First-principles data

At the GGA-PBEsol level, Ta5Ru3 [P4/mmm, tetragonal] shows a volume of 16.0 Å³ per atom.

According to r2SCAN+SOC, a (100)-oriented surface of Nb5W2 [I4/mmm, tetragonal] (4.8 Å film) has a theoretical band gap of 0.00 eV.

According to HSE06, a (101)-oriented surface of Zr4ZnGa [P4/mcc, tetragonal] (6.1 Å film) has a work function Φ of 3.61 eV.

At the GGA-PBEsol level, a (100)-oriented surface of Co2Pd2Ni5 [C2/m, monoclinic] (20.5 Å film) shows an average DOS within approximately ±0.2 eV of the Fermi level of 1.287 states/eV per atom, a degree of spin polarisation around E_F of -75.98 % and a maximum local spin moment of 2.092 Bohr magnetons.